Simulation summary

1. the reaction Ru(C2H5)Cl3* → Ru(C2H4)Cl3* + H* on Al/Ru-terminated RuAl(110): r²SCAN+rVV10//rev-vdW-DF2 (remark: the same calculation in rev-vdW-DF2 missed its lab check; the slab's lower magnetic state isn't used) activation barrier from the adsorbed reactant 0.49 eV
2. reactant complex (RC) for the abstraction Al(C2H5)3(g) + O(g) → Al(C2H4)(C2H5)2(g) + OH(g), S = 1: ωB97X-D3(BJ) entropy at 298 K and 1 bar relative to the separated reactants -104.7 J/(mol K), Al-O distance (additional bond between the two reactants) 1.76 Å, Al-O Mayer bond order (additional bond between the two reactants) 1.08, total Hirshfeld charge on the first reactant's atoms 0.31 e, net spin population on the first reactant's atoms 1.05
3. hydroxylated α-Al2O3(0001), with 15.3 bridging OH per nm², C atom (in C4H10AlO3; bonded to 2 H, O and C) of the adsorbed product of the step O-AlEt2* + O3 → O-AlEt(CH2CH2-OOOH)* (earlier: AlEt3 monomer binds at O-H and loses Et as C2H6), coverage 0.73 per nm²: HSE06 ΔSCF on r²SCAN+rVV10 geometries (remark: not checked against measurements; the product may have lower forms) core-level C 1s binding-energy shift (relative to C bonded to 3 H and C in gaseous AlEt3) 0.13 eV
4. 4H-silicon carbide, F atom occupying a C lattice site adjacent to a Sc atom occupying a Si lattice site, 4H crystal, complex on hexagonal (h) carbon and cubic (k) silicon sites, Q = +1, electron spin 1/2, roughly Cs geometry: r²SCAN on HSE06 geometries net spin on all the C atoms 0.23 electrons, net spin on all the F atoms 0.11 electrons, net spin on all the Sc atoms 0.10 electrons, net spin on all the Si atoms 0.57 electrons